DFT results

| crystal | case | theory | remark | result |
|---|---|---|---|---|
| rhodium-terminated CsCl-type RhAl(100) with an atomically flat, uncontaminated surface | p(1×1) cell | PBEsol + Boltzmann transport | the same calculation in r2SCAN missed its lab check on pure metals | drift-momentum loss fraction 1 − p on electron scattering (specular = 0) 0.021; slope of film resistivity versus inverse thickness per surface, thick-film limit 0.87 μΩ cm nm; fraction of drift momentum lost in electron scattering, 1 - p, before relaxation (0 if specular) 0.023; slope of film resistivity versus inverse thickness per surface, thick-film limit, if surface scattering were fully diffuse 41.00 μΩ cm nm |
| Si-terminated fluorite NiSi2(111) roughened by 0.5 monolayer of its own atoms on random lattice sites | ensemble average of 2 samples, bulk truncated with the top layer 0.78 Å above the next (Ni) layer, lateral cell area 151 Å² | LAK + Boltzmann transport | the same calculation in r2SCAN missed its lab check on pure metals | drift-momentum loss fraction 1 − p on electron scattering (specular = 0) 0.731; slope of film resistivity versus inverse thickness per surface, thick-film limit 22.90 μΩ cm nm |
| bcc Mo(411) with a flat, clean surface | primitive surface cell | LAK + Boltzmann transport | the same calculation in r2SCAN missed its lab check | drift-momentum loss fraction 1 − p on electron scattering (specular = 0) 0.557; dρ/d(1/t) per surface in the thick-film limit, averaged over transport directions 7.20 μΩ cm nm; (ρ − ρ_bulk)·d per surface of a thick film, current parallel to [01-1] 8.42 μΩ cm nm; (ρ − ρ_bulk)·d per surface of a thick film, current parallel to [1-2-2] 5.97 μΩ cm nm; fraction of drift momentum lost in electron scattering, 1 - p, before relaxation (0 if specular) 0.530; slope of film resistivity versus inverse thickness per surface, thick-film limit, if surface scattering were fully diffuse 12.94 μΩ cm nm |
| P21/m AuAl(010) with a flat, clean surface | primitive surface cell, cell with β = 92° | r2SCAN + Boltzmann transport | this method missed its lab check on pure metals | drift-momentum loss fraction 1 − p on electron scattering (specular = 0) 0.230; dρ/d(1/t) per surface in the thick-film limit, averaged over transport directions 4.71 μΩ cm nm; (ρ − ρ_bulk)·d per surface of a thick film, current parallel to [100] 6.93 μΩ cm nm; added resistivity times thickness per surface of a thick film (current perpendicular to [100]) 2.47 μΩ cm nm; fraction of drift momentum lost in electron scattering, 1 - p, before relaxation (0 if specular) 0.225; slope of film resistivity versus inverse thickness per surface, thick-film limit, if surface scattering were fully diffuse 20.48 μΩ cm nm |
| Pd/Si-terminated Fe2P-type Pd2Si(0001) roughened by a half-monolayer strip of its own atoms between two straight steps | cut with its top layer 1.75 Å above the next (Pd/Si) layer, termination variant 1, steps about 11.2 Å apart, 145 Å² surface cell | r2SCAN + Boltzmann transport | this method missed its lab check on pure metals | drift-momentum loss fraction 1 − p on electron scattering (specular = 0) 0.583; dρ/d(1/t) per surface in the thick-film limit, averaged over transport directions 29.07 μΩ cm nm; thick-film resistivity increase times thickness per surface for current along [11-20], parallel to the steps 19.56 μΩ cm nm; (ρ − ρ_bulk)·t per surface of a thick film (current along [1-100], ⊥ steps) 38.32 μΩ cm nm |
| fcc Al(111) capped with a thin melt-quenched SiO₂ layer | layer loading 38 atoms per square nanometre, mean of 2 model structures, 111 Å² cell in plane | LAK + Boltzmann transport | the same calculation in r2SCAN missed its lab check; a learned potential made the layer | drift-momentum loss fraction 1 − p on electron scattering (specular = 0) 0.888; slope of film resistivity versus inverse thickness per surface, thick-film limit 8.58 μΩ cm nm |
| Si-terminated B20 CoSi(110) with a flat, clean surface | cut with its top layer 0.58 Å above the next (Co/Si) layer, primitive surface cell | LAK + Boltzmann transport | the same calculation in r2SCAN missed its lab check on pure metals; leaves out conduction by topological surface states | drift-momentum loss fraction 1 − p on electron scattering (specular = 0) 0.140; dρ/d(1/t) per surface in the thick-film limit, averaged over transport directions 33.93 μΩ cm nm; (ρ − ρ_bulk)·d per surface of a thick film, current parallel to [001] 39.01 μΩ cm nm; (ρ − ρ_bulk)·d per surface of a thick film, current parallel to [1-10] 28.67 μΩ cm nm; fraction of drift momentum lost in electron scattering, 1 - p, before relaxation (0 if specular) 0.144; slope of film resistivity versus inverse thickness per surface, thick-film limit, if surface scattering were fully diffuse 241.97 μΩ cm nm |
| fluorite CoSi2(211) with a flat, clean surface | p(1×1) cell | PBEsol + Boltzmann transport | the same calculation in r2SCAN missed its lab check on pure metals | drift-momentum loss fraction 1 − p on electron scattering (specular = 0) 0.529; dρ/d(1/t) per surface in the thick-film limit, averaged over transport directions 9.35 μΩ cm nm; (ρ − ρ_bulk)·d per surface of a thick film, current parallel to [01-1] 6.39 μΩ cm nm; (ρ − ρ_bulk)·d per surface of a thick film, current parallel to [1-1-1] 12.30 μΩ cm nm; fraction of drift momentum lost in electron scattering, 1 - p, before relaxation (0 if specular) 0.562; slope of film resistivity versus inverse thickness per surface, thick-film limit, if surface scattering were fully diffuse 17.67 μΩ cm nm |
| hcp Ru(11-20) with 3.8 nm⁻² of Cl, randomly deposited and then annealed | arithmetic mean, n = 2 samples, simulation cell 80 Å² in area | r2SCAN + Boltzmann transport | this method missed its lab check; the samples are probably one ordered structure | drift-momentum loss fraction 1 − p on electron scattering (specular = 0) 0.778; dρ/d(1/t) per surface in the thick-film limit, averaged over transport directions 5.99 μΩ cm nm; (ρ − ρ_bulk)·d per surface of a thick film, current parallel to [0001] 3.13 μΩ cm nm; (ρ − ρ_bulk)·d per surface of a thick film, current parallel to [1-100] 8.86 μΩ cm nm |
| Al-terminated C15 Al2La(111) with a flat, clean surface | surface termination: first layer 1.76 Å above second layer ((La)), primitive in-plane cell | LAK + Boltzmann transport | the same calculation in r2SCAN missed its lab check on pure metals | drift-momentum loss fraction 1 − p on electron scattering (specular = 0) 0.894; slope of film resistivity versus inverse thickness per surface, thick-film limit 28.10 μΩ cm nm; fraction of drift momentum lost in electron scattering, 1 - p, before relaxation (0 if specular) 0.908; slope of film resistivity versus inverse thickness per surface, thick-film limit, if surface scattering were fully diffuse 31.44 μΩ cm nm |
| H adatom on fcc Cu(100), one per surface cell | 102 Å² surface supercell | LAK + Boltzmann transport | the same calculation in r2SCAN missed its lab check | drift-momentum loss fraction 1 − p on electron scattering (specular = 0) 0.196; slope of film resistivity versus inverse thickness per surface, thick-film limit 2.24 μΩ cm nm; σ_d (diffuse scattering, per defect) 19.4 Å²; ρt (defective) − ρt (clean), scaled to an areal defect density of 1 nm⁻² 2.21 μΩ cm nm |
| IrAl(110) in the CsCl structure with 15.8 × 10^14 O atoms/cm², deposited at random and then annealed | arithmetic mean, n = 2 samples, simulation cell 101 Å² in area | LAK + Boltzmann transport | the same calculation in r2SCAN missed its lab check on pure metals; a wider cell would probably scatter more | drift-momentum loss fraction 1 − p on electron scattering (specular = 0) 0.477; dρ/d(1/t) per surface in the thick-film limit, averaged over transport directions 23.30 μΩ cm nm; (ρ − ρ_bulk)·d per surface of a thick film, current parallel to [001] 13.20 μΩ cm nm; (ρ − ρ_bulk)·d per surface of a thick film, current parallel to [1-10] 33.71 μΩ cm nm |
| bcc W(100) under a thin melt-quenched Ta layer | layer loading 30 atoms per square nanometre, mean of 2 model structures, 161 Å² cell in plane | PBEsol + Boltzmann transport | the same calculation in r2SCAN missed its lab check; a learned potential made the layer; the bare face reconstructs in this cell; so thin a layer can crystallize, which makes the result depend on the cell; the samples are probably one ordered structure | drift-momentum loss fraction 1 − p on electron scattering (specular = 0) 0.612; slope of film resistivity versus inverse thickness per surface, thick-film limit 10.59 μΩ cm nm |
| fluorite AuAl2(110) with 16.3 O atoms per nm², deposited at random and annealed | mean of 2 samples, 153 Å² surface cell | PBEsol + Boltzmann transport | the same calculation in r2SCAN missed its lab check on pure metals; the bare face reconstructs in this cell | drift-momentum loss fraction 1 − p on electron scattering (specular = 0) 0.903; dρ/d(1/t) per surface in the thick-film limit, averaged over transport directions 15.87 μΩ cm nm; (ρ − ρ_bulk)·d per surface of a thick film, current parallel to [1-10] 15.76 μΩ cm nm; (ρ − ρ_bulk)·d per surface of a thick film, current parallel to [001] 15.98 μΩ cm nm |
| face-centred cubic iridium with a clean, flat (100) surface | p(1×1) cell | LAK + Boltzmann transport | the same calculation in r2SCAN missed its lab check | drift-momentum loss fraction 1 − p on electron scattering (specular = 0) 0.275; slope of film resistivity versus inverse thickness per surface, thick-film limit 2.07 μΩ cm nm; fraction of drift momentum lost in electron scattering, 1 - p, before relaxation (0 if specular) 0.284; slope of film resistivity versus inverse thickness per surface, thick-film limit, if surface scattering were fully diffuse 7.51 μΩ cm nm |
| Al-terminated θ-CuAl2(110) under a thin melt-quenched TaN layer | layer of 44 atoms per nm², mean of 2 samples, cut with its top layer 1.35 Å above the next (Al) layer, termination variant 1, 163 Å² surface cell | r2SCAN + Boltzmann transport | this method missed its lab check on pure metals; a learned potential made the layer | drift-momentum loss fraction 1 − p on electron scattering (specular = 0) 0.825; dρ/d(1/t) per surface in the thick-film limit, averaged over transport directions 10.80 μΩ cm nm; (ρ − ρ_bulk)·d per surface of a thick film, current parallel to [001] 10.09 μΩ cm nm; (ρ − ρ_bulk)·d per surface of a thick film, current parallel to [1-10] 11.52 μΩ cm nm |
| H deposited randomly on bcc W(100) to an areal density of 8.1 atoms nm⁻² and annealed | arithmetic mean, n = 2 samples, simulation cell 161 Å² in area | r2SCAN + Boltzmann transport | this method missed its lab check; the bare face reconstructs in this cell | drift-momentum loss fraction 1 − p on electron scattering (specular = 0) 0.784; slope of film resistivity versus inverse thickness per surface, thick-film limit 15.26 μΩ cm nm |
| ideal flat Al-terminated Pt₂Al₃(0001) surface of the P-3m1 phase, free of adsorbates | surface termination: first layer 0.97 Å above second layer ((Pt)), primitive in-plane cell | r2SCAN + Boltzmann transport | this method missed its lab check on pure metals | drift-momentum loss fraction 1 − p on electron scattering (specular = 0) 0.085; slope of film resistivity versus inverse thickness per surface, thick-film limit 1.79 μΩ cm nm; fraction of drift momentum lost in electron scattering, 1 - p, before relaxation (0 if specular) 0.081; slope of film resistivity versus inverse thickness per surface, thick-film limit, if surface scattering were fully diffuse 20.95 μΩ cm nm |
| MnP-type NiSi(010) under a monolayer of hexagonal BN | 114 Å² surface supercell | r2SCAN + Boltzmann transport | this method missed its lab check on pure metals | drift-momentum loss fraction 1 − p on electron scattering (specular = 0) 0.392; dρ/d(1/t) per surface in the thick-film limit, averaged over transport directions 8.51 μΩ cm nm; (ρ − ρ_bulk)·d per surface of a thick film, current parallel to [100] 5.27 μΩ cm nm; (ρ − ρ_bulk)·d per surface of a thick film, current parallel to [001] 11.74 μΩ cm nm |
| CsCl-type OsAl(110) with 7.9 O atoms per nm², deposited at random and annealed | mean of 2 samples, 102 Å² surface cell | PBEsol + SOC + Boltzmann transport | the same calculation in r2SCAN missed its lab check on pure metals; the bare face reconstructs in this cell | drift-momentum loss fraction 1 − p on electron scattering (specular = 0) 0.630; dρ/d(1/t) per surface in the thick-film limit, averaged over transport directions 7.32 μΩ cm nm; (ρ − ρ_bulk)·d per surface of a thick film, current parallel to [001] 5.40 μΩ cm nm; (ρ − ρ_bulk)·d per surface of a thick film, current parallel to [1-10] 9.23 μΩ cm nm |
| D022 Al3Ti(112) roughened by 0.5 monolayer of its own atoms on random lattice sites | arithmetic mean, n = 2 samples, simulation cell 110 Å² in area | r2SCAN + Boltzmann transport | this method missed its lab check on pure metals | drift-momentum loss fraction 1 − p on electron scattering (specular = 0) 0.889; dρ/d(1/t) per surface in the thick-film limit, averaged over transport directions 22.46 μΩ cm nm; (ρ − ρ_bulk)·d per surface of a thick film, current parallel to [11-1] 26.21 μΩ cm nm; (ρ − ρ_bulk)·d per surface of a thick film, current parallel to [1-10] 18.71 μΩ cm nm |
| P63/mmc Al3Ir(11-20) with a flat, clean surface | primitive surface cell | LAK + Boltzmann transport | the same calculation in r2SCAN missed its lab check on pure metals | drift-momentum loss fraction 1 − p on electron scattering (specular = 0) 0.132; dρ/d(1/t) per surface in the thick-film limit, averaged over transport directions 6.22 μΩ cm nm; (ρ − ρ_bulk)·d per surface of a thick film, current parallel to [1-100] 11.72 μΩ cm nm; (ρ − ρ_bulk)·d per surface of a thick film, current parallel to [0001] 0.84 μΩ cm nm; fraction of drift momentum lost in electron scattering, 1 - p, before relaxation (0 if specular) 0.296; slope of film resistivity versus inverse thickness per surface, thick-film limit, if surface scattering were fully diffuse 47.23 μΩ cm nm |
| fcc Rh(110) with one adsorbed F atom per cell | 123 Å² surface cell | r2SCAN + Boltzmann transport | this method missed its lab check | drift-momentum loss fraction 1 − p on electron scattering (specular = 0) 0.574; dρ/d(1/t) per surface in the thick-film limit, averaged over transport directions 3.42 μΩ cm nm; (ρ − ρ_bulk)·d per surface of a thick film, current parallel to [1-10] 2.66 μΩ cm nm; (ρ − ρ_bulk)·d per surface of a thick film, current parallel to [001] 4.19 μΩ cm nm; σ_d (diffuse scattering, per defect) 8.1 Å²; ρt (defective) − ρt (clean), scaled to an areal defect density of 1 nm⁻² 0.48 μΩ cm nm |
| RuSi(110) (CsCl structure type) covered by a thin melt-quenched Al₂O₃ overlayer | layer loading 52 atoms per square nanometre, mean of 2 model structures, 96 Å² cell in plane | r2SCAN + Boltzmann transport | this method missed its lab check on pure metals; a learned potential made the layer; a wider cell would probably scatter more | drift-momentum loss fraction 1 − p on electron scattering (specular = 0) 0.480; dρ/d(1/t) per surface in the thick-film limit, averaged over transport directions 15.73 μΩ cm nm; (ρ − ρ_bulk)·d per surface of a thick film, current parallel to [001] 13.88 μΩ cm nm; (ρ − ρ_bulk)·d per surface of a thick film, current parallel to [1-10] 17.65 μΩ cm nm |